Computed values

Task: estimate the r²SCAN result for Cs3YBr6 (Fm-3m).
Answer: cell parameter a 12.32 Å, mass per unit volume 3.438 g/cm^3, average nearest-neighbor distance 3.156 Å, minimum first-shell distance around Cs 3.379 Å and maximum first-shell bond length around cesium 4.365 Å

Task: estimate the GGA-PBEsol result for tetragonal SnWO₅ (I4mm, #107) (at 2 GPa).
Answer: cell parameter a 5.274 Å, c 9.160 Å, mass per unit volume 4.986 g/cm^3, average nearest-neighbor distance 1.846 Å, minimum first-shell distance around Sn 1.969 Å and maximum first-shell bond length around tin 1.988 Å

Task: estimate the GGA-PBE result for a 2D form of MoTe₂ (molybdenum(IV) telluride).
Answer: cell parameter a 3.555 Å, average nearest-neighbor distance 2.735 Å, thickness d from the bottommost to the topmost atom 3.616 Å, minimum first-shell distance around Mo 2.735 Å and maximum first-shell bond length around molybdenum 2.735 Å

Q: What does GGA-PBEsol give for NiAg2Al5 (Pmm2)?
A: The cell parameter a is 2.988 Å, the cell length b is 3.788 Å, the c is 10.75 Å, the mass per unit volume is 5.584 g/cm^3, the average nearest-neighbor distance is 2.582 Å and the minimum first-shell distance around Ag is 2.487 Å.